DFT results

At the r2SCAN+U+rVV10 level, KCoScCl6 (space group C2) shows a density-of-states mass of conduction electrons of 10 m_0, a CB effective density of states at 300 K of 8.2e+20 per cm³, an energy distance to the next-lowest conduction band with the same spin orientation of 0.49 eV, an energy distance to the bottom of the conduction band of opposite spin of 0.61 eV, an effective mass of holes of 7.2 m_0 and a hole DOS effective mass of 5.9 m_0.
At the r2SCAN+U level, K2FeNpO6 (space group Fm-3m) shows a density-of-states mass of conduction electrons of 40 m_0, a CB effective density of states at 300 K of 6.4e+21 per cm³, an energy distance to the next-lowest conduction band with the same spin orientation of 0.09 eV, an effective mass of holes of 2.1 m_0, a hole DOS effective mass of 6.7 m_0 and an effective density of states in the valence band at 300 K of 4.4e+20 per cm³.
At the r2SCAN+rVV10 level, TcTl2I2Cl4 (space group C2/m, No. 12) shows a density-of-states mass of conduction electrons of 1.8 m_0, a CB effective density of states at 300 K of 6.2e+19 per cm³, an energy distance to the next-lowest conduction band with the same spin orientation of 0.08 eV, an effective mass of holes of 2.0 m_0, a hole DOS effective mass of 3.9 m_0 and an effective density of states in the valence band at 300 K of 1.9e+20 per cm³.
At the DFT-r2SCAN level, Na2YMoO8P (space group Ibca, No. 73) shows a density-of-states mass of conduction electrons of 5.4 m_0, a CB effective density of states at 300 K of 3.2e+20 per cm³, an energy offset of the second conduction band from the first of 0.00 eV, an effective mass of holes of 14 m_0, a hole DOS effective mass of 12 m_0 and an effective density of states in the valence band at 300 K of 1e+21 per cm³.
According to DFT-r2SCAN, RhAuS2 (space group R-3m, No. 166) has a density-of-states mass of conduction electrons of 1.3 m_0, a CB effective density of states at 300 K of 3.6e+19 per cm³, an energy offset of the second conduction band from the first of 1.94 eV, an effective mass of holes of 0.89 m_0, a hole DOS effective mass of 5.0 m_0 and an effective density of states in the valence band at 300 K of 2.8e+20 per cm³.
At the r2SCAN+rVV10 level, TbAgTe2 (space group P-421m) shows a density-of-states mass of conduction electrons of 0.69 m_0, a CB effective density of states at 300 K of 1.4e+19 per cm³, an energy offset of the second conduction band from the first of 0.07 eV, an effective mass of holes of 0.45 m_0, a hole DOS effective mass of 0.44 m_0 and an effective density of states in the valence band at 300 K of 7.3e+18 per cm³.
At the DFT-r2SCAN level, NpBaLi2F8 (space group C2, No. 5) shows a density-of-states mass of conduction electrons of 31 m_0, a CB effective density of states at 300 K of 4.3e+21 per cm³, an energy distance to the next-lowest conduction band with the same spin orientation of 0.06 eV, an energy distance to the bottom of the conduction band of opposite spin of 0.80 eV, a hole DOS effective mass of 20 m_0 and an effective density of states in the valence band at 300 K of 2.3e+21 per cm³.
At the r2SCAN+rVV10 level, Ba2AsI (space group R-3m, No. 166) shows a density-of-states mass of conduction electrons of 1.1 m_0, a CB effective density of states at 300 K of 2.8e+19 per cm³, an energy offset of the second conduction band from the first of 1.83 eV, an effective mass of holes of 3.9 m_0, a hole DOS effective mass of 8.4 m_0 and an effective density of states in the valence band at 300 K of 6.1e+20 per cm³.
At the r2SCAN+rVV10 level, NH4CaBr3 (space group Pnma, No. 62) shows a density-of-states mass of conduction electrons of 0.38 m_0, a CB effective density of states at 300 K of 5.8e+18 per cm³, an energy offset of the second conduction band from the first of 0.05 eV, an effective mass of holes of 1.6 m_0, a hole DOS effective mass of 1.6 m_0 and an effective density of states in the valence band at 300 K of 5.1e+19 per cm³.
At the r2SCAN+U level, Ba3CoO4 (space group C2/c) shows a density-of-states mass of conduction electrons of 5.9 m_0, a CB effective density of states at 300 K of 3.6e+20 per cm³, an energy distance to the next-lowest conduction band with the same spin orientation of 0.00 eV, an energy distance to the bottom of the conduction band of opposite spin of 0.08 eV, an effective mass of holes of 6.1 m_0 and a hole DOS effective mass of 4.6 m_0.
At the r2SCAN+rVV10 level, AlAgBr3Cl (space group P1, No. 1) shows a density-of-states mass of conduction electrons of 0.38 m_0, a CB effective density of states at 300 K of 5.8e+18 per cm³, an energy offset of the second conduction band from the first of 1.75 eV, an effective mass of holes of 4.3 m_0, a hole DOS effective mass of 5.5 m_0 and an effective density of states in the valence band at 300 K of 3.2e+20 per cm³.
At the r2SCAN+rVV10 level, Bi4CdSe7 (space group P-3m1) shows a density-of-states mass of conduction electrons of 0.21 m_0, a CB effective density of states at 300 K of 2.4e+18 per cm³, an energy offset of the second conduction band from the first of 0.04 eV, an effective mass of holes of 0.53 m_0, a hole DOS effective mass of 0.48 m_0 and an effective density of states in the valence band at 300 K of 8.3e+18 per cm³.
According to r2SCAN+U, UCs2OCl5 (space group I4mm, No. 107) has a density-of-states mass of conduction electrons of 14 m_0, a CB effective density of states at 300 K of 1.4e+21 per cm³, an energy distance to the next-lowest conduction band with the same spin orientation of 0.00 eV, an energy distance to the bottom of the conduction band of opposite spin of 0.52 eV, a hole DOS effective mass of 25 m_0 and an effective density of states in the valence band at 300 K of 3.1e+21 per cm³.
At the DFT-r2SCAN level, W2TaBiO10 (space group Amm2, No. 38) shows a density-of-states mass of conduction electrons of 0.62 m_0, a CB effective density of states at 300 K of 1.2e+19 per cm³, an energy offset of the second conduction band from the first of 0.24 eV, an effective mass of holes of 2.3 m_0, a hole DOS effective mass of 3.6 m_0 and an effective density of states in the valence band at 300 K of 1.7e+20 per cm³.
According to DFT-r2SCAN, AmSi2O2N2 (space group P1) has a density-of-states mass of conduction electrons of 0.37 m_0, a CB effective density of states at 300 K of 5.6e+18 per cm³, an energy distance to the next-lowest conduction band with the same spin orientation of 0.66 eV, an energy distance to the bottom of the conduction band of opposite spin of 0.53 eV, an effective mass of holes of 48 m_0 and a hole DOS effective mass of 22 m_0.
At the DFT-r2SCAN level, LiLa2TaO6 (space group P21/c) shows a density-of-states mass of conduction electrons of 3.1 m_0, a CB effective density of states at 300 K of 1.4e+20 per cm³, an energy offset of the second conduction band from the first of 0.00 eV, an effective mass of holes of 4.3 m_0, a hole DOS effective mass of 12 m_0 and an effective density of states in the valence band at 300 K of 1e+21 per cm³.